First-principles data

* fragmentation of adsorbed SiH2N(CH3)2 into N(CH3)2 and SiH2 adspecies on Si-terminated CoSi2(111): r2SCAN+rVV10//rev-vdW-DF2 (remark: not checked against measurements) reaction energy at infinite separation of the adsorbed species 0.21 eV